First-principles data

According to HSE06 hybrid DFT, Ba3Sn2Sr3Te8 in Pm has an excess enthalpy over a mechanical mixture of Pmm2 Ba3SnTe4 and Pmm2 Sr3SnTe4 of 15.00 meV per atom.